First-principles data

Mo<sub>3</sub>S<sub>5</sub>Te [Cm] by HSE06+D3(BJ) -> volume 17.7 Å³/atom
MnCo [Pm-3m] by SevenNet-0 (machine-learned potential) -> volume 10.8 Å³/atom
TiSeTe [P63mc] by rVV10 -> volume 25.9 Å³/atom
AgZnSbO<sub>4</sub> [I-4], in the AgZnPO<sub>4</sub> lattice by hybrid DFT (HSE06) -> calculated smallest direct gap 2.239 eV
γ'-MoC [P6<sub>3</sub>/mmc] by hybrid DFT (HSE06) (remark: without LO-TO splitting) -> highest zone-center phonon frequency 726 cm-1
GaBi<sub>3</sub>SeTe<sub>5</sub> [Pm] by SCAN+rVV10 (remark: doubtful: it includes the strain energy of another functional's geometry) -> formation energy -0.17 eV/atom
In<sub>2</sub>Ga<sub>2</sub>AlAs<sub>5</sub> [R3m] by HSE12 -> calculated smallest direct gap 0.988 eV
Zr<sub>2</sub>Nb<sub>2</sub>Zn [I4/mmm] by PET-OMAD-S (machine-learned potential) -> bulk modulus 111 GPa
CoPt2Sn [P4/mmm] by DFT (LDA) (remark: not the ground state) -> calculated band gap 0.00 eV
Mo<sub>2</sub>RhCu [P4/mmm] by DFT (PBEsol) -> calculated band gap 0.00 eV
GeSb [Fm-3m], in the AuSb lattice by DFT (LDA) (remark: doubtful) -> mean Fermi velocity 15.00 10⁵ m/s
Au<sub>2</sub>SnGeBr<sub>6</sub> [R-3] by DFT (PBEsol) -> calculated smallest direct gap 1.106 eV
MnGa [P213], at 15 GPa by HSEsol -> density of states within about 0.2 eV of the Fermi level 0.365 states/eV per atom, spin polarisation near the Fermi level -66.95 %, largest spin moment on one atom 3.442 μB
Hf<sub>2</sub>GaN [P6<sub>3</sub>/mmc] by PET-OMat-S (machine-learned potential) (remark: without LO-TO splitting) -> highest zone-center phonon frequency 532 cm-1
MnSiO<sub>3</sub> [R-3], biaxial ε<sub>∥</sub> = +0.8%, (0001) plane by hybrid DFT (HSE06) -> lowest optical phonon at the zone centre (negative if imaginary) 171.5 cm⁻¹
Sn<sub>2</sub>PtS<sub>3</sub>Se<sub>3</sub> [P3m1], at 2 GPa by HSE06+D3(BJ) -> calculated smallest direct gap 1.707 eV